Simulation summary

compound, system, method, remark, ΔG‡ at 25 °C (maximum rise in G from the reactants or any prior minimum) [kJ/mol], log10 of the per-bond transition state theory rate in s⁻¹ at 25 °C in 1 M etchant
the aqueous cleavage of the Ge-O bond of Ge(OH)3-OH by H3PO4, "3 further explicit waters, etchant at 1 mol/L, associative path", PBE0-D3(BJ)/SMD//B3LYP-D4, this method missed its lab check, 32.9, 7.0